DFT results

CsTe2O6 [R-3m]; r2SCAN; formation energy from the elements -1.29 eV/atom
AsBe₄GdHg₁₅Se₁₉ [P1, no. 1]; r2SCAN+rVV10; formation energy from the elements -0.43 eV/atom